Calculated properties

* 1T-titanium ditelluride: r2SCAN+D4 crystallographic density D_x 6.06 g/cm^3, density of states at the Fermi level 0.414 per eV per atom [observed: density = 6.34 g/cm³ (hexagonal)]
* (110)-oriented half-Heusler ZrRuTe surface: RPBE hydrogen adsorption energy calculated with the RPBE functional -0.44 eV